DFT results

crystal & symmetry & system & method & remark & result & observed \\
\hline
GaAl3As4 & P3m1 & - & DFT (LDA) & - & calculated width of the largest electronic gap close to E_F 0.993 eV; calculated gap between the highest occupied and lowest unoccupied levels 0.993 eV & Ga0.25Al0.75As (alloy, F-43m): band gap 2.0 eV (300 K, indirect, Schottky barrier photoresponse) \\
orthorhombic Ba2SiO4 & Pnma & Bi substituting for Si, 1 in 4 & optB88-vdW & - & calculated width of the largest electronic gap close to E_F 2.354 eV; calculated gap between the highest occupied and lowest unoccupied levels 0.425 eV & - \\
cubic GaP & - & B substituting for Ga (B_Ga), 1-in-27 replacement & PBE0 & - & calculated width of the largest electronic gap close to E_F 2.981 eV; calculated gap between the highest occupied and lowest unoccupied levels 2.981 eV & undoped GaP (zincblende, F-43m): band gap 2.3 eV (300 K) \\
PdSeO₃ & - & P substituting for O (P_O) (3-fold site) in a sheet, 1-in-18 replacement & DFT-HSE06 & doubtful: it relaxed to a cell whose proportions differ from the given one's by over 8% & calculated width of the largest electronic gap close to E_F 2.184 eV; calculated gap between the highest occupied and lowest unoccupied levels 2.184 eV; cell spin magnetic moment 1 μ_B; largest atomic spin magnetic moment 0.163 μ_B & - \\
tetragonal MgIn₂Po₄ & I4̄ & neutral Po on the Mg site (Po_Mg), supercell size: 35 atoms & DFT-PBEsol & - & calculated width of the largest electronic gap close to E_F 0.281 eV; calculated gap between the highest occupied and lowest unoccupied levels 0.000 eV & - \\
rhombohedral Mg₂ZnWO₆ & R3 & - & DD-r2SCANH & - & calculated width of the largest electronic gap close to E_F 5.521 eV; calculated gap between the highest occupied and lowest unoccupied levels 5.521 eV & - \\
wurtz-stannite MgCu₂SiS₄ & - & B substituting for Si (B_Si), 1-in-4 replacement & DFT-HSE06 & - & calculated width of the largest electronic gap close to E_F 3.075 eV; calculated gap between the highest occupied and lowest unoccupied levels 0.000 eV & undoped MgCu2SiS4 (orthorhombic, Pmn21): band gap 3.2 eV \\
MgGeP2 & I-42d & Mn substituting for Ge, 1 in 8 & TM & doubtful & calculated width of the largest electronic gap close to E_F 0.371 eV & undoped MgGeP2 (sphalerite, F-43m): band gap 2.0 eV \\